First-principles data

crystal & space group & case & functional & remark & result \\
\hline
β-Si$_{3}$N$_{4}$ & No. 176 & Fe in an interstitial position, charge q = 0, 2S = 2, n$_{def}$ = 1×10²⁰ cm⁻³ & HSE06 (partly with r2SCAN force constants) + T-matrix and Boltzmann transport & the same calculation in r2SCAN missed its lab check; leaves out scattering by the defect's spin or reorientation; this method makes the pure crystal's conductivity far too high & ⟨τ$_{ph}$-def⁻¹⟩ at 2 THz (IFC perturbation only) 0.18 ns⁻¹; ⟨τ$_{ph}$-def⁻¹⟩ at 3 THz (IFC perturbation only) 2.7 ns⁻¹; ⟨τ$_{ph}$-def⁻¹⟩ at 4 THz (IFC perturbation only) 6.9 ns⁻¹; ⟨τ$_{ph}$-def⁻¹⟩ at 6 THz (IFC perturbation only) 59 ns⁻¹; ⟨τ$_{ph}$-def⁻¹⟩ at 8 THz (IFC perturbation only) 110 ns⁻¹; ⟨τ$_{ph}$-def⁻¹⟩ at 12 THz (IFC perturbation only) 110 ns⁻¹ \\
ZnInGaO$_{4}$ & No. 160 & Be-for-Zn substitution, ordered cell, neutral defect density 1e20 cm⁻³ & PBEsol (partly with r2SCAN force constants) + T-matrix and Boltzmann transport & the same calculation in r2SCAN missed its lab check; the real, disordered material conducts heat much less well & ⟨τ$_{ph}$-def⁻¹⟩ at 0.5 THz (IFC perturbation only) 0.018 ns⁻¹; ⟨τ$_{ph}$-def⁻¹⟩ at 1 THz (IFC perturbation only) 0.25 ns⁻¹; ⟨τ$_{ph}$-def⁻¹⟩ at 1.5 THz (IFC perturbation only) 1.5 ns⁻¹ \\
3C-SiC & No. 216 & Sn-for-C substitution, charge state +2, 2 unpaired electrons, free-carrier scattering neglected, defect concentration 1 × 10²⁰ cm⁻³ & HSE06 (partly with r2SCAN force constants) + T-matrix and Boltzmann transport & the same calculation in r2SCAN missed its lab check on dopants that give free carriers; the defect's scattering is probably a little low; leaves out scattering by the defect's spin or reorientation; rough, as its electronic state depends on the k-points & ⟨τ$_{ph}$-def⁻¹⟩ at 2 THz (IFC perturbation only) 0.61 ns⁻¹; ⟨τ$_{ph}$-def⁻¹⟩ at 3 THz (IFC perturbation only) 3.6 ns⁻¹; ⟨τ$_{ph}$-def⁻¹⟩ at 4 THz (IFC perturbation only) 15 ns⁻¹; ⟨τ$_{ph}$-def⁻¹⟩ at 6 THz (IFC perturbation only) 250 ns⁻¹; ⟨τ$_{ph}$-def⁻¹⟩ at 8 THz (IFC perturbation only) 260 ns⁻¹; ⟨τ$_{ph}$-def⁻¹⟩ at 12 THz (IFC perturbation only) 140 ns⁻¹ \\
beta-Ga$_{2}$O$_{3}$ & - & Mn-for-Ga substitution, octahedral Ga site, neutral charge state with 4 unpaired electrons, defect concentration 1×10²⁰ cm⁻³ & PBEsol (partly with r2SCAN force constants) + T-matrix and Boltzmann transport & the same calculation in r2SCAN missed its lab check; leaves out scattering by the defect's spin or reorientation & ⟨τ$_{ph}$-def⁻¹⟩ at 1.5 THz (IFC perturbation only) 1.5 ns⁻¹; ⟨τ$_{ph}$-def⁻¹⟩ at 2 THz (IFC perturbation only) 5.4 ns⁻¹; ⟨τ$_{ph}$-def⁻¹⟩ at 3 THz (IFC perturbation only) 12 ns⁻¹; ⟨τ$_{ph}$-def⁻¹⟩ at 4 THz (IFC perturbation only) 16 ns⁻¹; ⟨τ$_{ph}$-def⁻¹⟩ at 6 THz (IFC perturbation only) 16 ns⁻¹ \\
Si-I & - & Rh at a substitutional site, charge 0, 1 unpaired e⁻, defect conc. 1E20/cm³ & PBEsol (partly with r2SCAN force constants) + T-matrix and Boltzmann transport & the same calculation in r2SCAN missed its lab check; leaves out scattering by the defect's spin or reorientation; rough, as its electronic state depends on the k-points & ⟨τ$_{ph}$-def⁻¹⟩ at 1 THz (IFC perturbation only) 2.4 ns⁻¹; ⟨τ$_{ph}$-def⁻¹⟩ at 1.5 THz (IFC perturbation only) 27 ns⁻¹; ⟨τ$_{ph}$-def⁻¹⟩ at 2 THz (IFC perturbation only) 400 ns⁻¹; ⟨τ$_{ph}$-def⁻¹⟩ at 3 THz (IFC perturbation only) 86 ns⁻¹; ⟨τ$_{ph}$-def⁻¹⟩ at 4 THz (IFC perturbation only) 95 ns⁻¹; ⟨τ$_{ph}$-def⁻¹⟩ at 6 THz (IFC perturbation only) 94 ns⁻¹ \\
zinc-blende GeSi & - & Pt in an interstitial position, ordered cell, neutral defect density 1e20 cm⁻³ & r2SCAN + T-matrix and Boltzmann transport & this method missed its lab check; the real, disordered material conducts heat much less well; rough, as an atom is too loosely held to be harmonic & ⟨τ$_{ph}$-def⁻¹⟩ at 0.5 THz (IFC perturbation only) 0.0064 ns⁻¹; ⟨τ$_{ph}$-def⁻¹⟩ at 1 THz (IFC perturbation only) 0.11 ns⁻¹; ⟨τ$_{ph}$-def⁻¹⟩ at 1.5 THz (IFC perturbation only) 0.80 ns⁻¹; ⟨τ$_{ph}$-def⁻¹⟩ at 2 THz (IFC perturbation only) 11 ns⁻¹; ⟨τ$_{ph}$-def⁻¹⟩ at 3 THz (IFC perturbation only) 90 ns⁻¹; ⟨τ$_{ph}$-def⁻¹⟩ at 4 THz (IFC perturbation only) 110 ns⁻¹ \\